Calculated properties

| crystal | symmetry | case | method | remark | result |
|---|---|---|---|---|---|
| RuYPO | P4/nmm | (001) biaxial strain, ε = -0.5% | SevenNet-0 (machine-learned potential) | - | elastic strain energy 0.751 meV/atom; ⟨σ∥⟩ (tension positive) -1.530 GPa |
| Ruddlesden-Popper Zr₃Ba₄S₁₀ | I4/mmm | -1.5% uniaxial deformation along [110] | PBEsol | - | elastic strain energy 1.517 meV/atom; uniaxial normal stress (compression negative) -1.271 GPa |
| lutetium disilicate | C2/m | strained +1.12% in shear between [001] and [010] | PET-OMAD-S (machine-learned potential) | - | elastic strain energy 0.344 meV/atom; σ_shear 0.800 GPa |
| beta-As2Te3 | R-3m | +2.25% biaxial strain in the (0001) plane | r2SCAN+D4 | - | elastic strain energy 7.712 meV/atom; ⟨σ∥⟩ (tension positive) 1.883 GPa |
| Cs2KRbMg2Cd2Sb4 | Fmm2 | -1.2% uniaxial strain along [100] | PET-OMAD-S (machine-learned potential) | - | elastic strain energy 0.577 meV/atom; uniaxial normal stress (compression negative) -0.461 GPa |
| Pb2Sn2S3Te | Pmm2 | -3.6% uniaxial strain along [100], other dimensions held | PBEsol | - | elastic strain energy 10.11 meV/atom; uniaxial normal stress (compression negative) -3.409 GPa |
| Zn₄AuHf | P6/mmm | ε = -2.4% along [0001], all other strain components zero | r²SCAN | doubtful | elastic strain energy 6.898 meV/atom |
| diarsenic triselenide | C2/m | +1% uniaxial deformation along [010] | PET-OMAD-S+D3(BJ) (machine-learned potential) | - | elastic strain energy 0.340 meV/atom; uniaxial normal stress (compression negative) 0.539 GPa |
| CoVO4 | Cmmm | +2% biaxial strain in the (100) plane, other dimensions held | PET-MAD-S 1.6 (machine-learned potential) | - | elastic strain energy 13.92 meV/atom; ⟨σ∥⟩ (tension positive) 11.51 GPa |
| dimanganese boride | I4/mcm | (001) biaxial strain, ε = +1.5% | MACE-MPA-0 (machine-learned potential) | - | elastic strain energy 5.026 meV/atom; ⟨σ∥⟩ (tension positive) 5.903 GPa |
| Ba4Ta2O9 | P63/m | -2.4% uniaxial strain along [1-100] | PBEsol | - | elastic strain energy 3.065 meV/atom; uniaxial normal stress (compression negative) -2.357 GPa |
| MgPb₅Se₃Te₃ | P3m1 | (112̄0) biaxial strain, ε = -4.5% | PBEsol | - | elastic strain energy 36.26 meV/atom; ⟨σ∥⟩ (tension positive) -4.678 GPa |